Relaxed structures from a DFT study of As on Si's site at the C core of the Lomer edge dislocation in SiC (F-43m)

They can include metastable forms and reference structures, such as a clean host or a free molecule. Learned potentials proposed many of the starting structures, and made any amorphous part.

The defect in the dipole's cell (AsC280Si279, charge +1), relaxed in r2SCAN:
560
Lattice="15.3561 -15.482 -1.5404 15.3562 15.482 1.5401 0 0 12.3218" pbc="T T T"
Si 15.317 -13.819 0.001
C 13.917 -12.652 0
C 16.968 -12.726 0
Si 15.748 -9.395 0.001
Si 18.826 -9.444 0
Si 12.738 -9.314 0.001
Si 9.728 -9.202 0.001
C 20.43 -8.354 0.001
C 14.277 -8.263 0
C 17.313 -8.305 0
C 8.186 -8.194 0
C 11.27 -8.206 0
Si 6.648 -5.16 0
Si 9.725 -5.159 0
Si 12.734 -5.07 0
Si 15.73 -4.988 0
Si 18.816 -4.95 0.001
Si 21.957 -4.886 0.002
Si 25.119 -4.885 0.001
C 8.187 -4.176 0
C 5.177 -4.058 0
C 11.196 -4.057 0
C 14.164 -3.906 0
C 17.214 -3.86 0
C 20.337 -3.792 0.001
C 26.749 -3.793 0.003
C 23.54 -3.694 0.003
Si 7.037 -1.039 0
Si 9.337 -1.038 0
Si 4.178 -0.677 0.001
Si 12.198 -0.677 0
Si 1.129 -0.583 0.002
Si 15.249 -0.583 0.001
Si 18.352 -0.516 0.001
Si 28.741 -0.515 0.004
Si 21.545 -0.364 0.004
Si 25.547 -0.35 0.029
C 15.067 -14.906 1.54
Si 14.076 -11.56 1.54
Si 17.124 -11.631 1.54
C 18.759 -10.561 1.541
C 15.664 -10.489 1.54
C 12.678 -10.373 1.54
Si 8.186 -7.18 1.54
Si 11.272 -7.183 1.54
Si 14.287 -7.193 1.54
Si 17.323 -7.192 1.541
Si 20.431 -7.206 1.541
Si 23.542 -7.211 1.541
C 6.639 -6.175 1.541
C 9.733 -6.175 1.54
C 12.777 -6.117 1.54
C 15.787 -6.081 1.54
C 18.866 -6.075 1.541
C 21.987 -6.037 1.541
Si 8.187 -3.173 1.54
Si 5.251 -3.016 1.541
Si 11.124 -3.015 1.54
Si 14.04 -2.821 1.54
Si 17.094 -2.759 1.541
Si 20.251 -2.668 1.541
Si 26.837 -2.668 1.544
Si 23.535 -2.538 1.543
C 6.771 -2.048 1.541
C 9.603 -2.047 1.541
C 3.929 -1.758 1.541
C 12.445 -1.758 1.541
C 15.464 -1.67 1.541
C 18.559 -1.612 1.541
C 28.53 -1.612 1.541
C 21.77 -1.481 1.541
C 25.319 -1.482 1.542
Si 6.235 1.435 1.541
Si 10.141 1.434 1.541
Si 3.049 1.598 1.541
Si 13.328 1.597 1.541
Si 16.417 1.661 1.541
Si 19.437 1.758 1.541
Si 27.653 1.764 1.546
Si 22.253 2.087 1.543
Si 24.832 2.092 1.546
C 8.187 2.408 1.541
C 4.778 2.655 1.541
C 11.596 2.655 1.541
C 14.763 2.756 1.541
C 17.816 2.828 1.541
C 20.7 3.048 1.54
C 26.387 3.05 1.541
C 23.542 3.324 1.54
Si 6.62 5.943 1.541
Si 9.752 5.943 1.541
Si 12.904 6.037 1.541
Si 15.984 6.083 1.541
Si 18.993 6.163 1.541
Si 22 6.278 1.541
C 8.186 7.11 1.541
C 11.298 7.128 1.541
C 14.417 7.176 1.541
C 17.454 7.217 1.541
C 20.459 7.276 1.541
Si 18.997 10.41 1.541
Si 12.916 10.527 1.543
Si 16.002 10.491 1.541
C 14.517 11.621 1.541
C 17.566 11.576 1.541
Si 15.317 -13.819 3.079
C 13.917 -12.652 3.08
C 16.968 -12.725 3.081
Si 15.748 -9.395 3.08
Si 18.826 -9.443 3.081
Si 12.738 -9.314 3.079
Si 9.728 -9.202 3.08
C 20.431 -8.354 3.081
C 14.277 -8.263 3.08
C 17.313 -8.304 3.081
C 8.186 -8.194 3.081
C 11.27 -8.206 3.08
Si 6.648 -5.16 3.081
Si 9.725 -5.159 3.081
Si 12.734 -5.07 3.081
Si 15.73 -4.988 3.081
Si 18.817 -4.949 3.081
Si 21.961 -4.882 3.081
Si 25.12 -4.881 3.081
C 8.187 -4.176 3.081
C 5.177 -4.058 3.081
C 11.196 -4.058 3.081
C 14.164 -3.906 3.081
C 17.214 -3.86 3.081
C 20.338 -3.791 3.081
C 26.749 -3.791 3.081
C 23.542 -3.692 3.081
Si 7.038 -1.039 3.081
Si 9.337 -1.038 3.081
Si 4.178 -0.677 3.081
Si 12.198 -0.677 3.081
Si 1.128 -0.583 3.081
Si 15.249 -0.583 3.081
Si 18.352 -0.516 3.081
Si 28.738 -0.514 3.081
Si 21.546 -0.363 3.081
Si 25.541 -0.361 3.081
C 5.896 0.377 3.081
C 10.478 0.377 3.081
C 2.798 0.515 3.081
C 13.577 0.515 3.081
C 16.665 0.575 3.081
C 19.762 0.672 3.081
C 27.328 0.673 3.081
C 22.725 1.068 3.081
C 24.362 1.068 3.081
Si 8.187 3.575 3.081
Si 4.907 3.76 3.081
Si 11.468 3.76 3.081
Si 14.608 3.849 3.081
Si 17.657 3.917 3.081
Si 20.607 4.101 3.081
Si 26.479 4.106 3.08
Si 23.542 4.292 3.081
C 6.595 4.782 3.081
C 9.778 4.782 3.081
C 12.971 4.92 3.081
C 16.067 4.991 3.081
C 19.053 5.107 3.081
C 22.012 5.27 3.081
C 25.073 5.271 3.08
Si 11.296 8.275 3.081
Si 14.408 8.286 3.081
Si 17.444 8.285 3.081
Si 20.458 8.297 3.081
C 9.742 9.447 3.081
C 12.864 9.406 3.082
C 15.943 9.399 3.081
C 18.952 9.364 3.081
Si 14.639 12.722 3.082
Si 17.692 12.66 3.081
C 16.267 13.812 3.081
C 15.067 -14.906 4.621
Si 14.077 -11.558 4.617
Si 17.124 -11.631 4.62
C 18.759 -10.562 4.621
C 15.665 -10.489 4.62
C 12.679 -10.372 4.62
Si 8.186 -7.18 4.621
Si 11.272 -7.183 4.621
Si 14.287 -7.194 4.621
Si 17.323 -7.193 4.621
Si 20.431 -7.206 4.621
Si 23.542 -7.211 4.621
C 6.639 -6.175 4.621
C 9.734 -6.175 4.621
C 12.777 -6.117 4.621
C 15.787 -6.082 4.621
C 18.866 -6.075 4.621
C 21.987 -6.037 4.62
Si 8.187 -3.173 4.621
Si 5.251 -3.016 4.621
Si 11.124 -3.015 4.621
Si 14.04 -2.821 4.621
Si 17.094 -2.759 4.621
Si 20.251 -2.668 4.62
Si 26.837 -2.668 4.618
Si 23.535 -2.537 4.618
C 6.771 -2.048 4.621
C 9.603 -2.047 4.621
C 3.929 -1.758 4.621
C 12.445 -1.758 4.621
C 15.464 -1.67 4.621
C 18.559 -1.612 4.621
C 28.53 -1.611 4.621
C 21.77 -1.48 4.621
C 25.319 -1.481 4.619
Si 6.235 1.435 4.621
Si 10.141 1.434 4.621
Si 3.049 1.598 4.621
Si 13.328 1.597 4.621
Si 16.417 1.661 4.621
Si 19.437 1.758 4.62
Si 27.653 1.764 4.615
Si 22.253 2.087 4.619
Si 24.833 2.093 4.615
C 8.187 2.408 4.621
C 4.779 2.655 4.621
C 11.596 2.655 4.621
C 14.763 2.756 4.621
C 17.816 2.828 4.621
C 20.7 3.048 4.621
C 26.388 3.05 4.62
C 23.542 3.324 4.621
Si 6.621 5.943 4.621
Si 9.752 5.943 4.621
Si 12.903 6.037 4.621
Si 15.984 6.083 4.621
Si 18.993 6.163 4.621
Si 22 6.278 4.62
C 8.187 7.11 4.621
C 11.298 7.128 4.621
C 14.417 7.176 4.621
C 17.454 7.217 4.621
C 20.459 7.276 4.621
Si 18.997 10.411 4.621
Si 12.913 10.531 4.621
Si 16.001 10.492 4.621
C 14.517 11.621 4.621
C 17.566 11.576 4.621
Si 25.548 -0.349 6.132
Si 15.32 -13.819 6.158
C 13.92 -12.65 6.16
C 16.968 -12.726 6.161
Si 15.747 -9.395 6.161
Si 18.826 -9.444 6.161
Si 12.738 -9.315 6.16
Si 9.728 -9.202 6.16
C 20.43 -8.354 6.161
C 14.277 -8.263 6.161
C 17.313 -8.305 6.161
C 8.186 -8.194 6.161
C 11.27 -8.206 6.161
Si 6.649 -5.16 6.161
Si 9.725 -5.159 6.161
Si 12.734 -5.07 6.161
Si 15.73 -4.988 6.161
Si 18.816 -4.95 6.161
Si 21.957 -4.886 6.16
Si 25.12 -4.885 6.161
C 8.187 -4.176 6.161
C 5.177 -4.058 6.161
C 11.196 -4.058 6.161
C 14.164 -3.906 6.161
C 17.214 -3.86 6.161
C 20.337 -3.792 6.161
C 26.749 -3.793 6.158
C 23.54 -3.694 6.159
Si 7.037 -1.039 6.161
Si 9.337 -1.038 6.161
Si 4.178 -0.677 6.161
Si 12.198 -0.677 6.161
Si 1.129 -0.583 6.16
Si 15.249 -0.583 6.161
Si 18.352 -0.516 6.16
Si 28.741 -0.515 6.157
Si 21.545 -0.364 6.157
C 5.896 0.377 6.161
C 10.479 0.377 6.161
C 2.798 0.515 6.161
C 13.577 0.514 6.161
C 16.665 0.575 6.161
C 19.762 0.671 6.161
C 27.329 0.673 6.158
C 22.726 1.067 6.16
C 24.362 1.069 6.161
Si 8.187 3.575 6.161
Si 4.907 3.76 6.161
Si 11.468 3.76 6.161
Si 14.608 3.849 6.161
Si 17.657 3.917 6.161
Si 20.607 4.101 6.16
Si 26.48 4.11 6.155
Si 23.54 4.296 6.157
C 6.595 4.782 6.161
C 9.778 4.782 6.162
C 12.971 4.92 6.162
C 16.067 4.991 6.162
C 19.053 5.107 6.162
C 22.011 5.271 6.161
C 25.073 5.272 6.16
Si 11.296 8.275 6.161
Si 14.408 8.286 6.161
Si 17.444 8.285 6.161
Si 20.458 8.297 6.161
C 9.742 9.447 6.161
C 12.864 9.406 6.161
C 15.943 9.399 6.161
C 18.952 9.364 6.161
Si 14.639 12.722 6.16
Si 17.692 12.66 6.161
C 16.267 13.812 6.161
C 15.069 -14.905 7.701
Si 14.076 -11.558 7.701
Si 17.124 -11.632 7.701
C 18.758 -10.562 7.701
C 15.664 -10.49 7.701
C 12.678 -10.373 7.701
Si 8.186 -7.18 7.701
Si 11.272 -7.183 7.701
Si 14.286 -7.194 7.701
Si 17.323 -7.193 7.701
Si 20.43 -7.208 7.701
Si 23.541 -7.212 7.701
C 6.639 -6.175 7.702
C 9.734 -6.175 7.701
C 12.777 -6.117 7.701
C 15.787 -6.082 7.701
C 18.865 -6.076 7.701
C 21.985 -6.038 7.701
Si 8.187 -3.173 7.702
Si 5.251 -3.016 7.702
Si 11.124 -3.015 7.701
Si 14.039 -2.821 7.701
Si 17.092 -2.759 7.701
Si 20.245 -2.67 7.701
Si 26.858 -2.688 7.695
Si 23.501 -2.558 7.698
C 6.771 -2.048 7.702
C 9.603 -2.047 7.702
C 3.929 -1.758 7.702
C 12.445 -1.758 7.701
C 15.464 -1.67 7.701
C 18.558 -1.612 7.701
C 28.532 -1.612 7.701
C 21.768 -1.482 7.701
C 25.319 -1.503 7.662
Si 6.235 1.435 7.701
Si 10.142 1.434 7.702
Si 3.05 1.597 7.701
Si 13.328 1.597 7.702
Si 16.417 1.661 7.701
Si 19.437 1.757 7.701
Si 27.661 1.778 7.676
Si 22.252 2.087 7.695
Si 24.833 2.112 7.674
C 8.186 2.408 7.702
C 4.778 2.655 7.702
C 11.596 2.655 7.702
C 14.764 2.756 7.702
C 17.816 2.828 7.702
C 20.701 3.046 7.702
C 26.39 3.053 7.699
C 23.539 3.328 7.701
Si 6.62 5.943 7.701
Si 9.752 5.943 7.702
Si 12.904 6.037 7.702
Si 15.984 6.083 7.702
Si 18.993 6.163 7.702
Si 22 6.279 7.701
C 8.186 7.11 7.702
C 11.298 7.128 7.702
C 14.417 7.176 7.702
C 17.454 7.217 7.702
C 20.459 7.276 7.701
Si 18.997 10.41 7.701
Si 12.916 10.527 7.699
Si 16.002 10.491 7.701
C 14.517 11.621 7.701
C 17.566 11.576 7.701
Si 15.32 -13.819 9.245
C 13.92 -12.65 9.242
C 16.968 -12.726 9.242
Si 15.747 -9.395 9.242
Si 18.826 -9.444 9.242
Si 12.738 -9.315 9.242
Si 9.728 -9.202 9.242
C 20.43 -8.355 9.242
C 14.277 -8.264 9.241
C 17.313 -8.305 9.241
C 8.186 -8.194 9.242
C 11.27 -8.206 9.241
Si 6.649 -5.16 9.242
Si 9.725 -5.159 9.242
Si 12.734 -5.07 9.241
Si 15.729 -4.988 9.242
Si 18.814 -4.951 9.242
Si 21.953 -4.889 9.242
Si 25.119 -4.886 9.242
C 8.187 -4.176 9.242
C 5.177 -4.058 9.242
C 11.196 -4.058 9.242
C 14.163 -3.906 9.242
C 17.213 -3.86 9.242
C 20.335 -3.792 9.242
C 26.75 -3.791 9.242
C 23.536 -3.695 9.242
Si 7.038 -1.039 9.242
Si 9.337 -1.038 9.242
Si 4.179 -0.677 9.242
Si 12.198 -0.677 9.242
Si 1.133 -0.584 9.242
Si 15.25 -0.583 9.242
Si 18.353 -0.517 9.242
Si 28.767 -0.529 9.241
Si 21.542 -0.367 9.242
As 25.553 -0.365 9.242
C 5.896 0.377 9.242
C 10.479 0.377 9.242
C 2.798 0.515 9.242
C 13.578 0.514 9.242
C 16.666 0.575 9.242
C 19.766 0.67 9.242
C 27.38 0.696 9.241
C 22.728 1.066 9.241
C 24.348 1.114 9.241
Si 8.187 3.575 9.242
Si 4.906 3.76 9.242
Si 11.468 3.76 9.242
Si 14.608 3.849 9.242
Si 17.657 3.917 9.242
Si 20.607 4.102 9.242
Si 26.48 4.11 9.241
Si 23.541 4.297 9.241
C 6.595 4.782 9.242
C 9.778 4.782 9.242
C 12.971 4.92 9.242
C 16.067 4.991 9.242
C 19.053 5.107 9.242
C 22.011 5.271 9.242
C 25.074 5.271 9.241
Si 11.296 8.274 9.242
Si 14.408 8.286 9.242
Si 17.445 8.285 9.242
Si 20.458 8.297 9.242
C 9.741 9.447 9.242
C 12.864 9.406 9.242
C 15.943 9.399 9.242
C 18.952 9.364 9.242
Si 14.644 12.718 9.24
Si 17.693 12.66 9.242
C 16.267 13.812 9.242
C 15.067 -14.906 10.782
Si 14.077 -11.558 10.786
Si 17.124 -11.631 10.783
C 18.759 -10.562 10.782
C 15.665 -10.489 10.782
C 12.679 -10.372 10.782
Si 8.186 -7.18 10.782
Si 11.272 -7.183 10.782
Si 14.286 -7.194 10.782
Si 17.323 -7.193 10.782
Si 20.43 -7.208 10.782
Si 23.541 -7.212 10.782
C 6.639 -6.175 10.782
C 9.733 -6.175 10.782
C 12.777 -6.117 10.782
C 15.787 -6.082 10.782
C 18.865 -6.076 10.782
C 21.985 -6.038 10.783
Si 8.187 -3.173 10.782
Si 5.251 -3.016 10.782
Si 11.124 -3.015 10.782
Si 14.039 -2.821 10.782
Si 17.092 -2.759 10.782
Si 20.245 -2.671 10.783
Si 26.858 -2.689 10.788
Si 23.501 -2.558 10.786
C 6.771 -2.047 10.782
C 9.603 -2.047 10.782
C 3.929 -1.758 10.782
C 12.445 -1.758 10.782
C 15.464 -1.67 10.782
C 18.558 -1.612 10.782
C 28.531 -1.612 10.782
C 21.767 -1.482 10.782
C 25.319 -1.504 10.821
Si 6.235 1.435 10.782
Si 10.142 1.434 10.782
Si 3.05 1.598 10.783
Si 13.328 1.597 10.782
Si 16.417 1.661 10.782
Si 19.437 1.757 10.783
Si 27.661 1.778 10.807
Si 22.251 2.087 10.788
Si 24.833 2.111 10.809
C 8.186 2.408 10.782
C 4.778 2.655 10.782
C 11.596 2.655 10.782
C 14.764 2.756 10.782
C 17.816 2.828 10.782
C 20.701 3.046 10.781
C 26.389 3.053 10.783
C 23.538 3.328 10.782
Si 6.62 5.943 10.782
Si 9.752 5.942 10.782
Si 12.904 6.037 10.782
Si 15.984 6.083 10.782
Si 18.993 6.163 10.782
Si 22 6.279 10.782
C 8.186 7.11 10.782
C 11.298 7.128 10.782
C 14.417 7.176 10.782
C 17.454 7.217 10.782
C 20.459 7.276 10.782
Si 18.997 10.41 10.782
Si 12.917 10.526 10.782
Si 16.003 10.49 10.782
C 14.518 11.621 10.782
C 17.567 11.576 10.782
C 5.896 0.377 12.322
C 10.479 0.377 12.322
C 2.798 0.515 12.322
C 13.577 0.514 12.322
C 16.665 0.575 12.322
C 19.763 0.671 12.322
C 27.329 0.673 12.324
C 22.725 1.067 12.323
C 24.362 1.069 12.322
Si 8.187 3.575 12.322
Si 4.907 3.76 12.322
Si 11.468 3.76 12.322
Si 14.608 3.849 12.322
Si 17.657 3.917 12.322
Si 20.607 4.101 12.323
Si 26.48 4.11 12.328
Si 23.54 4.295 12.326
C 6.595 4.782 12.322
C 9.778 4.782 12.322
C 12.971 4.92 12.322
C 16.067 4.991 12.322
C 19.053 5.107 12.322
C 22.011 5.271 12.322
C 25.073 5.272 12.322
Si 11.296 8.274 12.322
Si 14.408 8.286 12.323
Si 17.445 8.285 12.322
Si 20.458 8.297 12.322
C 9.741 9.447 12.322
C 12.864 9.406 12.323
C 15.943 9.399 12.322
C 18.952 9.364 12.322
Si 14.644 12.718 12.324
Si 17.693 12.66 12.323
C 16.267 13.812 12.322
